MgZn2-type ScRe2 by r2SCAN+rVV10 => total magnetic moment per atom 0.00 μB per atom
NaCuSe (P63/mmc) by HSE06 => total magnetic moment per atom 0.00 μB per atom
FeB-type YNi (Pnma) by r2SCAN => total magnetic moment per atom 0.00 μB per atom
AuHS (C2/m) by r2SCAN+D4 => total magnetic moment per atom 0.00 μB per atom
Ca3Pt (P6322) by r2SCAN => total magnetic moment per atom 0.00 μB per atom
BeC4O4 (I-4) by r2SCAN => total magnetic moment per atom 0.00 μB per atom
Na2(NH2)Br (Cmm2) by HSE06+D3 => total magnetic moment per atom 0.00 μB per atom
K6Ti2O7 (P21/c) by r2SCAN+rVV10 => total magnetic moment per atom 0.00 μB per atom
321 phase Nb3CAs2 by r2SCAN+rVV10 => total magnetic moment per atom 0.00 μB per atom
HgAs2O6 (P-31m) by r2SCAN+rVV10 => total magnetic moment per atom 0.00 μB per atom
InAl2N3 (P63mc) by r2SCAN+rVV10 => total magnetic moment per atom 0.00 μB per atom
Sr2Mg2Zn (Immm) by r2SCAN => total magnetic moment per atom 0.00 μB per atom
Ba2CrSe2Br2 (I4/mmm) by r2SCAN+rVV10 => total magnetic moment per atom 0.00 μB per atom
BiBr2F (Cmc21) by optB86b-vdW => total magnetic moment per atom 0.00 μB per atom
RbAuP (P41212) by r2SCAN+rVV10 => total magnetic moment per atom 0.00 μB per atom
GaSiAs (P3m1) by r2SCAN => total magnetic moment per atom 0.00 μB per atom
LiAlTeCl2 (Pmn21) by r2SCAN => total magnetic moment per atom 0.00 μB per atom
CsHgSb (P63/mmc) by PBEsol => total magnetic moment per atom 0.00 μB per atom
La2ON (R-3m) by r2SCAN+rVV10 => total magnetic moment per atom 0.00 μB per atom
YNi3Zn2 (P6/mmm) by r2SCAN+rVV10 => total magnetic moment per atom 0.00 μB per atom
HgZn (P4/mmm) by r2SCAN => total magnetic moment per atom 0.00 μB per atom
DyTl3 (Pm-3m) by r2SCAN (remark: 4f moments left out) => total magnetic moment per atom 0.00 μB per atom
HfBe (Cmcm) by r2SCAN (remark: the magnetic order is undecided) => total magnetic moment per atom 0.14 μB per atom
HfZnAl2 (P4/mmm) by r2SCAN => total magnetic moment per atom 0.00 μB per atom
AlTiO3(OH) (Pm) by r2SCAN => total magnetic moment per atom 0.00 μB per atom
Pb2Ta3S6 (R3m) by LDA => total magnetic moment per atom 0.00 μB per atom
CsRbC2 (Pnma) by r2SCAN => total magnetic moment per atom 0.00 μB per atom
UTiNb2O10 (Fddd) by r2SCAN => total magnetic moment per atom 0.00 μB per atom
LiSiBO4 (I-4) by HSE06 => total magnetic moment per atom 0.00 μB per atom
Ra2Pb(BO3)2 (C2/m) by r2SCAN => total magnetic moment per atom 0.00 μB per atom
Y2Pb5Sn (Pmmm) by r2SCAN => total magnetic moment per atom 0.00 μB per atom
Ni2BeZn2 (I4/mmm) by r2SCAN => total magnetic moment per atom 0.00 μB per atom